We ran r2SCAN+U on the barium iron tantalum oxide Ba2FeTaO6 (space group Fm-3m) and found that its electron DOS effective mass is 7.9 m₀, its effective conduction band density of states (300 K) is 5.6e+20 cm⁻³, its energy separation to the next conduction band of the same spin is 0.00 eV, its effective hole mass is 1.4 m₀, its valence band DOS mass is 3.1 m₀ and its Nv at 300 K is 1.4e+20 cm⁻³. We ran r2SCAN+rVV10 on Cs2LiYAt6 (space group Fm-3m) and found that its electron DOS effective mass is 4.2 m₀, its effective conduction band density of states (300 K) is 2.2e+20 cm⁻³, its energy distance from the lowest conduction band to the next is 0.00 eV, its effective hole mass is 1.0 m₀, its valence band DOS mass is 4.0 m₀ and its Nv at 300 K is 2e+20 cm⁻³. We ran r2SCAN+rVV10 on C14H26Cl8Cu2N4O2 (space group P-1) and found that its electron DOS effective mass is 18 m₀, its effective conduction band density of states (300 K) is 1.9e+21 cm⁻³, its energy separation to the next conduction band of the same spin is 1.34 eV, its valence band DOS mass is 14 m₀, its Nv at 300 K is 1.3e+21 cm⁻³ and its splitting between the top valence band and the next same-spin band is 0.20 eV. We ran DFT (r2SCAN) on the rubidium sodium tin oxide RbNa3SnO4 (space group I41/a) and found that its electron DOS effective mass is 0.43 m₀, its effective conduction band density of states (300 K) is 7e+18 cm⁻³, its energy distance from the lowest conduction band to the next is 1.40 eV, its valence band DOS mass is 25 m₀, its Nv at 300 K is 3.1e+21 cm⁻³ and its energy separation between the two highest valence bands is 0.00 eV. We ran r2SCAN+rVV10 on C12H20N2O2 (space group P-1) and found that its electron DOS effective mass is 8.0 m₀, its effective conduction band density of states (300 K) is 5.7e+20 cm⁻³, its energy distance from the lowest conduction band to the next is 0.08 eV, its effective hole mass is 3.8 m₀, its valence band DOS mass is 3.9 m₀ and its Nv at 300 K is 2e+20 cm⁻³. When BeBr2 (space group Ibam) is calculated with r2SCAN+rVV10, the electron DOS effective mass is 0.55 m₀, the effective conduction band density of states (300 K) is 1e+19 cm⁻³, the energy distance from the lowest conduction band to the next is 0.12 eV, the effective hole mass is 3.2 m₀, the valence band DOS mass is 5.4 m₀ and the Nv at 300 K is 3.1e+20 cm⁻³. We ran r2SCAN+rVV10 on Zn3PI3 (space group Pm) and found that its electron DOS effective mass is 0.20 m₀, its effective conduction band density of states (300 K) is 2.3e+18 cm⁻³, its energy distance from the lowest conduction band to the next is 0.41 eV, its effective hole mass is 1.0 m₀, its valence band DOS mass is 1.5 m₀ and its Nv at 300 K is 4.8e+19 cm⁻³. When the actinium iron oxide Ac3FeO6 (space group Cmc21) is calculated with r2SCAN+U, the electron DOS effective mass is 1.4 m₀, the effective conduction band density of states (300 K) is 4.1e+19 cm⁻³, the energy separation to the next conduction band of the same spin is 0.10 eV, the absolute energy difference between the majority- and minority-spin conduction band edges is 0.50 eV, the effective hole mass is 6.8 m₀ and the valence band DOS mass is 5.2 m₀. We ran r2SCAN+rVV10 on BaAs2Te2Se6 (space group P-1) and found that its electron DOS effective mass is 1.0 m₀, its effective conduction band density of states (300 K) is 2.6e+19 cm⁻³, its energy distance from the lowest conduction band to the next is 0.45 eV, its effective hole mass is 0.58 m₀, its valence band DOS mass is 1.4 m₀ and its Nv at 300 K is 4e+19 cm⁻³. We ran DFT (r2SCAN) on the rubidium lead mercury fluoride Rb3PbHg2F9 (space group P-3m1) and found that its electron DOS effective mass is 0.42 m₀, its effective conduction band density of states (300 K) is 6.9e+18 cm⁻³, its energy distance from the lowest conduction band to the next is 2.57 eV, its effective hole mass is 0.83 m₀, its valence band DOS mass is 1.3 m₀ and its Nv at 300 K is 3.7e+19 cm⁻³. When BaAg4Br6 (space group I-42m) is calculated with r2SCAN+rVV10, the electron DOS effective mass is 0.35 m₀, the effective conduction band density of states (300 K) is 5.3e+18 cm⁻³, the energy distance from the lowest conduction band to the next is 1.24 eV, the effective hole mass is 1.8 m₀, the valence band DOS mass is 5.0 m₀ and the Nv at 300 K is 2.8e+20 cm⁻³. When CaAg(SeO4)2 (space group C2/m) is calculated with DFT (r2SCAN), the electron DOS effective mass is 14 m₀, the effective conduction band density of states (300 K) is 1.3e+21 cm⁻³, the energy separation to the next conduction band of the same spin is 2.73 eV, the effective hole mass is 2.9 m₀, the valence band DOS mass is 3.5 m₀ and the Nv at 300 K is 1.7e+20 cm⁻³.